Simulation summary

[HSE06 ΔSCF on r²SCAN geometries] amorphous InGaZnO4, O atom (neighbours Ga at 1.86 Å (which has 3 O), In at 2.10 Å (6 O), In at 2.25 Å (6 O); 2.81 Å from the defect) at interstitial H (charge -1; as H on metal; nearest metals Ga at 1.6 Å, Zn at 2.9 Å, Ga at 3.2 Å, In at 3.2 Å and Ga at 3.3 Å) (remark: not checked against measurements; a learned potential made the glass; usually not the lowest form at this charge; without the cell's charged background, about 0.2 eV higher per unit of positive charge): core-level O 1s binding-energy shift (relative to its element's mean in the defect-free film) = -0.64 eV
[RPBE on rescaled r²SCAN geometries] MoP [P-6m2, #187], free-standing (0001) nanofilm (thickness 0.48 nm), 3 atomic layers, both faces Mo-terminated, 300 K, current along [1-100] (remark: not checked against measurements): ballistic conductance per width = 7.45 G₀/nm, ballistic conductance per cross-sectional area = 1.20 ×10¹⁵ S/m², ratio to the bulk's ballistic conductance per area = 2.01, ratio to the bulk's conductivity (at the same constant relaxation time) = 1.59
[scalar-relativistic LDA] neutral Lu atom interacting with a neutral Au atom in vacuum, lowest electronic state found, head-on collision, by centre-of-mass energy (remark: not checked against measurements): distance of closest approach (at 1 eV) = 1.871 Å, distance of closest approach (at 3 eV) = 1.808 Å, distance of closest approach (at 10 eV) = 1.666 Å, distance of closest approach (at 30 eV) = 1.471 Å, distance of closest approach (at 100 eV) = 1.219 Å, distance of closest approach (at 300 eV) = 0.991 Å
[ωB97M-V//ωB97X-D3(BJ)] gaseous NiH2, name: nickel dihydride (remark: a ground state's spin is unsure; spin-contaminated): change in the cation's energy on relaxing from the neutral's geometry (the cation is rearranged) = -2.81 eV
[r²SCAN+rVV10 on rescaled rev-vdW-DF2 geometries] Ta_Si in CoSi(100) (Co/Si-terminated, site depth 0.6 Å) (remark: the same calculation in rev-vdW-DF2 missed its lab check on pure metals; the slab may have a lower magnetic state; the clean slab may be magnetic): substitution energy (Ta taken from solid Ta, Si returned to solid Si) = 0.93 eV
[transition-state theory on optB88-vdW//r²SCAN+rVV10] amorphous TiO2 with 4.1 OH/nm², H2O adsorbed on a full inhibitor layer of 3-hexyne (bound by hexyne + H* → C6H11*; 2.7 per nm²), 1.46 nm² cell, gas at 10 Pa (remark: r2SCAN+rVV10 missed its lab check on layers' densities and losses; one patch of a glass that a learned potential made): log10 of the equilibrium fractional coverage by the intact molecule, ignoring reactions (250 °C) = -4.9
[r²SCAN] amorphous InGaZnO_x (In/Ga/Zn molar ratio 1/3/2), O vacancy (charge +1; the missing O was bonded to 2 In, 1 Ga and 1 Zn; nearest metals In at 2.1 Å, Zn at 2.2 Å, In at 2.4 Å, Ga at 3.0 Å and Zn at 3.1 Å) (remark: not checked against measurements; a learned potential made the glass; this form is never the stable one in HSE06): standard deviation of the whole ESR pattern from In, Ga and H hyperfine splittings = 250.1 mT, standard deviation of the whole ESR pattern from In, Ga and H hyperfine splittings (without the nucleus that adds most) = 24.3 mT, participation ratio of the spin (as a share of a cell of about 170 atoms) = 0.064
[PBE0-D3(BJ)] gas-phase reaction BF3(NCMe) → BF3 + MeCN, NCMe: acetonitrile: B-N distance to the leaving ligand in the reactant = 1.757 Å, total Wiberg-Mayer bond order to the leaving ligand = 0.51, relaxed force constant of the bond that breaks = 44 N/m, Bader charge on the leaving ligand in the reactant = 0.08 e, electronic dissociation energy to unrelaxed fragments = 107 kJ/mol